Simulation summary

Sn<sub>2</sub>ZnAuSr [I-4m2]; r2SCAN; magnitude of e²qQ/h at the Zn site 9.64 MHz; highest zero-field quadrupole resonance frequency of the Zn nuclei 2.89 MHz; tin electric field gradient (V<sub>zz</sub>) 6.72 ×10²¹ V/m²; asymmetry parameter of the electric field gradient at Sn 0.48
InNi<sub>4</sub>Ca<sub>2</sub>As<sub>3</sub> [P-4m2]; r2SCAN; magnitude of e²qQ/h at the In site 276 MHz; highest zero-field quadrupole resonance frequency of the In nuclei 46.0 MHz
CoCrTi [Imma]; r2SCAN; magnitude of e²qQ/h at the Cr site 9.47 MHz; highest zero-field quadrupole resonance frequency of the Cr nuclei 5.45 MHz; cobalt electric field gradient (V<sub>zz</sub>) -3.45 ×10²¹ V/m²; asymmetry parameter of the electric field gradient at Co 0.85; magnitude of e²qQ/h at the Co site 35.1 MHz; highest zero-field quadrupole resonance frequency of the Co nuclei 6.94 MHz
CsMoBr6 [C2/c, no. 15]; r²SCAN+U+rVV10; magnitude of e²qQ/h at the Mo site 6.03 MHz; highest zero-field quadrupole resonance frequency of the Mo nuclei 1.71 MHz
TaMoS4 [Cmm2]; r²SCAN+rVV10; magnitude of e²qQ/h at the Mo site 3.45 MHz; highest zero-field quadrupole resonance frequency of the Mo nuclei 1.03 MHz
Sc3Ru2RhGa3 [P-62m]; r2SCAN; magnitude of e²qQ/h at the Ga site 22.4 MHz; highest zero-field quadrupole resonance frequency of the Ga nuclei 11.2 MHz
NiMoSi [Pnma]; r2SCAN; magnitude of e²qQ/h at the Ni site 3.66 MHz; highest zero-field quadrupole resonance frequency of the Ni nuclei 2.07 MHz; silicon electric field gradient (V<sub>zz</sub>) 1.14 ×10²¹ V/m²; asymmetry parameter of the electric field gradient at Si 0.37
NiCrTiS4 [Imma]; r2SCAN; magnitude of e²qQ/h at the Cr site 4.05 MHz; highest zero-field quadrupole resonance frequency of the Cr nuclei 2.23 MHz; titanium electric field gradient (V<sub>zz</sub>) -1.00 ×10²¹ V/m²; asymmetry parameter of the electric field gradient at Ti 0.84; magnitude of e²qQ/h at the Ti site 5.99 MHz; highest zero-field quadrupole resonance frequency of the Ti nuclei 1.19 MHz
LiScGeO4 [Pnma]; r2SCAN; magnitude of e²qQ/h at the Sc site 15.5 MHz; highest zero-field quadrupole resonance frequency of the Sc nuclei 3.23 MHz; germanium electric field gradient (V<sub>zz</sub>) -6.62 ×10²¹ V/m²; asymmetry parameter of the electric field gradient at Ge 0.94; magnitude of e²qQ/h at the Ge site 31.4 MHz; highest zero-field quadrupole resonance frequency of the Ge nuclei 4.83 MHz
RuMg<sub>2</sub>LaSr [P4/mmm]; r2SCAN; magnitude of e²qQ/h at the La site 102 MHz; highest zero-field quadrupole resonance frequency of the La nuclei 21.8 MHz; magnesium electric field gradient (V<sub>zz</sub>) -3.04 ×10²¹ V/m²; asymmetry parameter of the electric field gradient at Mg 0.22; magnitude of e²qQ/h at the Mg site 14.6 MHz; highest zero-field quadrupole resonance frequency of the Mg nuclei 4.35 MHz
VNb<sub>2</sub>Sb [P4<sub>2</sub>/mmc]; r2SCAN; magnitude of e²qQ/h at the V site 2.22 MHz; highest zero-field quadrupole resonance frequency of the V nuclei 0.476 MHz; antimony electric field gradient (V<sub>zz</sub>) 6.08 ×10²¹ V/m²; asymmetry parameter of the electric field gradient at Sb 0.15; magnitude of e²qQ/h at the Sb site 79.8 MHz; highest zero-field quadrupole resonance frequency of the Sb nuclei 23.8 MHz
CrMnFeGa [I-4m2]; r2SCAN; magnitude of e²qQ/h at the Ga site 7.31 MHz; highest zero-field quadrupole resonance frequency of the Ga nuclei 3.66 MHz